First-principles data

* 19H-SiC (space group P3m1, No. 156), (10-10)-plane biaxial strain: -0.5%: r2SCAN meta-GGA energy relative to the unstrained cell 0.968 meV/atom, mean in-plane stress, positive in tension -2.935 GPa
* ordered In0.5Al0.5Sb (space group Cm, No. 8), +2% uniaxial strain parallel to [001]: MACE-MPA-0 (machine-learned potential) energy relative to the unstrained cell 2.038 meV/atom, uniaxial stress, positive in tension 1.007 GPa
* WReS4, sheet, -1% uniaxial strain along a shortest lattice vector: MACE-MPA-0 (machine-learned potential) energy relative to the unstrained cell 0.915 meV/atom, uniaxial stress, positive in tension -0.991 N/m
* ordered In0.75Ga0.25N (space group Pm, No. 6), (001)-plane biaxial strain: -2%: PBEsol+D3(BJ) energy relative to the unstrained cell 8.274 meV/atom, mean in-plane stress, positive in tension -4.661 GPa
* Ga4N3As (space group P3m1), +1.5% uniaxial strain along [1-100]: GFN1-xTB (tight binding) energy relative to the unstrained cell 1.061 meV/atom, uniaxial stress, positive in tension 1.484 GPa
* α-quartz SiO2 (space group P3221), +1.2% uniaxial strain along [0001]: DFT (PBEsol) energy relative to the unstrained cell 0.390 meV/atom, uniaxial stress, positive in tension 1.090 GPa
* AlW4Nb2Ta (space group P4/mmm, No. 123), +3.6% (110) biaxial strain, out-of-plane dimension fixed: PET-MAD-S 1.6 (machine-learned potential) energy relative to the unstrained cell 58.41 meV/atom, mean in-plane stress, positive in tension 14.57 GPa
* ordered PtS0.5Te0.5, two-dimensional crystal, uniaxial Δa/a_0 = +1%, with a the shortest lattice vector: PET-OMat-S (machine-learned potential) energy relative to the unstrained cell 0.643 meV/atom, uniaxial stress, positive in tension 0.623 N/m
* HfZrMo2C4 (space group C2/m), -0.8% biaxial strain in the (001) plane: MACE-MPA-0 (machine-learned potential) energy relative to the unstrained cell 2.847 meV/atom, mean in-plane stress, positive in tension -5.059 GPa
* Al3As2Sb (space group Imm2, No. 44), +3.38% [100]/[001] shear strain: PET-MAD-S 1.6 (machine-learned potential) energy relative to the unstrained cell 4.429 meV/atom, shear stress 1.628 GPa
* CuLaOS (space group P4/nmm, No. 129), +3% uniaxial strain parallel to [110]: PET-MAD-S 1.6 (machine-learned potential) energy relative to the unstrained cell 5.095 meV/atom, uniaxial stress, positive in tension 3.195 GPa
* Cr3Si-type RhNb3, (001)-plane biaxial strain: +1.6%: PET-OMAD-S (machine-learned potential) energy relative to the unstrained cell 9.047 meV/atom, mean in-plane stress, positive in tension 5.284 GPa
* Sr2Ti2Sb2OF2 (space group I4/mmm), +1% biaxial strain in the (001) plane: PET-OMat-S (machine-learned potential) energy relative to the unstrained cell 1.991 meV/atom, mean in-plane stress, positive in tension 1.533 GPa
* ordered WS1.75Se0.25 (space group Pm, No. 6), -2.4% (001) biaxial strain, out-of-plane dimension fixed: PBE+D3(BJ) energy relative to the unstrained cell 20.32 meV/atom, mean in-plane stress, positive in tension -7.881 GPa
* Ag3Ca3PAs2 (space group P-6, No. 174), (0001)-plane biaxial strain: -1.2%: DFT (PBEsol) energy relative to the unstrained cell 2.450 meV/atom, mean in-plane stress, positive in tension -1.658 GPa
* In3Se2S (space group Cm, No. 8), (001)-plane biaxial strain: +1.5%: PBE+D3(BJ) energy relative to the unstrained cell 2.958 meV/atom, mean in-plane stress, positive in tension 1.105 GPa
* V2LaLiO7 (space group I-4m2, No. 119), +1% uniaxial strain parallel to [110]: PET-OMat-S (machine-learned potential) energy relative to the unstrained cell 0.725 meV/atom, uniaxial stress, positive in tension 1.822 GPa
* SnTiBa2O6 (space group Pmm2, No. 25), (010)-plane biaxial strain: +1%: rigid-ion Morse (force field) (remark: doubtful) energy relative to the unstrained cell 2.064 meV/atom, mean in-plane stress, positive in tension 2.420 GPa
* Mg3CTe (space group Pm-3m, No. 221), (001)-plane biaxial strain: -1.2%: DFT (PBEsol) energy relative to the unstrained cell 2.459 meV/atom, mean in-plane stress, positive in tension -1.872 GPa
* Al2GaSb3 (space group P3m1, No. 156), (10-10)-plane biaxial strain: +2.4%: PET-OMAD-S+D3(BJ) (machine-learned potential) energy relative to the unstrained cell 10.25 meV/atom, mean in-plane stress, positive in tension 2.382 GPa
* ordered Sn0.25Si0.75O2 (space group C2, No. 5), uniaxial strain ∥ [010]: +3%, transverse dimensions constant: SevenNet-0 (machine-learned potential) energy relative to the unstrained cell 1.338 meV/atom, uniaxial stress, positive in tension 0.770 GPa
* zinc blende GaSb, +3% uniaxial strain parallel to [111]: DFT (PBEsol) energy relative to the unstrained cell 7.186 meV/atom, uniaxial stress, positive in tension 2.710 GPa
* GeSi2N4 (space group P21/m, No. 11), (001)-plane biaxial strain: +2%: GFN1-xTB (tight binding) energy relative to the unstrained cell 8.670 meV/atom, mean in-plane stress, positive in tension 5.795 GPa
* ordered W0.25Mo0.75S2 (space group P-6m2, No. 187), -2.4% (0001) biaxial strain, out-of-plane dimension fixed: optB88-vdW (remark: doubtful: it includes the strain energy of another functional's geometry) energy relative to the unstrained cell 9.134 meV/atom
* Na2K2OI2 (space group I4/mmm, No. 139), +3.6% [100]/[001] shear strain: DFT (PBEsol) energy relative to the unstrained cell 0.632 meV/atom, shear stress 0.186 GPa
* Ti3Sn (space group Cmcm), +1% uniaxial strain along [010]: PET-OMat-S (machine-learned potential) energy relative to the unstrained cell 0.507 meV/atom, uniaxial stress, positive in tension 0.921 GPa
* Si5C4Ge (space group Imm2), -1% uniaxial strain along [010]: PET-OMat-S (machine-learned potential) energy relative to the unstrained cell 1.134 meV/atom, uniaxial stress, positive in tension -2.901 GPa
* SnSi2CGe2 (space group P3m1), -1% biaxial strain in the (0001) plane: r2SCAN meta-GGA energy relative to the unstrained cell 2.832 meV/atom, mean in-plane stress, positive in tension -2.373 GPa
* Cd2LaKO4 (space group P4/mmm, No. 123), uniaxial strain ∥ [100]: +1%, transverse dimensions constant: SevenNet-0 (machine-learned potential) energy relative to the unstrained cell 0.755 meV/atom, uniaxial stress, positive in tension 1.432 GPa
* D019 Ti3Ga (space group P63/mmc), +0.75% biaxial strain in the (0001) plane: PET-OMat-S (machine-learned potential) energy relative to the unstrained cell 0.637 meV/atom, mean in-plane stress, positive in tension 1.010 GPa
* TaNbSe8 (space group P422), +2.4% biaxial strain in the (001) plane: PET-OMAD-S (machine-learned potential) energy relative to the unstrained cell 9.078 meV/atom, mean in-plane stress, positive in tension 2.588 GPa
* AlN (space group F-43m), +1% biaxial strain in the (111) plane: MEAM (force field) energy relative to the unstrained cell 2.399 meV/atom, mean in-plane stress, positive in tension 3.637 GPa